NdNiAl2 (Cmcm) (+2% uniaxial strain along [001], other dimensions held) was studied in PET-OMat-S (machine-learned potential), where its total energy per atom referenced to zero strain equals 3.093 meV atom⁻¹ and its stress along the uniaxial loading direction (positive for tension) equals 2.569 GPa.
γ′-AlCo3 (+1.5% biaxial strain in the (001) plane) was studied in PET-OMat-S (machine-learned potential), where its total energy per atom referenced to zero strain equals 0.935 meV atom⁻¹ and its mean in-plane stress σ∥ (positive = tensile) equals 0.506 GPa.
Co3Ni2PdPt2 (Pmmm) (+2.4% uniaxial strain along [001]) was studied in MACE-MPA-0 (machine-learned potential), where its total energy per atom referenced to zero strain equals 4.240 meV atom⁻¹ and its stress along the uniaxial loading direction (positive for tension) equals 4.430 GPa.
pyrochlore bismuth pyrostannate (Fd-3m) (-2% biaxial strain in the (110) plane) was studied in DFT-r2SCAN, where its total energy per atom referenced to zero strain equals 10.97 meV atom⁻¹ and its mean in-plane stress σ∥ (positive = tensile) equals -6.281 GPa.